DFT results

compound & symmetry & theory & formation energy per atom [eV/atom] \\
\hline
NaBi2FeO6 & R3 & r2SCAN+U & -1.43 \\
CuMg$_{16}$Sr$_{7}$P$_{16}$ & Cm & r2SCANh & -1.04 \\